Calculated properties

PBEsol on HSE06 geometries gives Ti on Al's site in wurtzite AlN (space group P63mc) (charge 0, spin 1/2, about Cs symmetry) an integrated spin density summed over all Al sites of 0.10 electrons, an integrated spin density summed over all N sites of 0.11 electrons and an integrated spin density summed over all Ti sites of 0.79 electrons. r2SCAN on HSE06 geometries predicts that Os on Al's site in α-Al2O3 (space group R-3c) (charge +2, spin 3/2, about C3 symmetry) has an integrated spin density summed over all Al sites of 0.06 electrons, an integrated spin density summed over all O sites of 0.96 electrons and an integrated spin density summed over all Os sites of 1.98 electrons.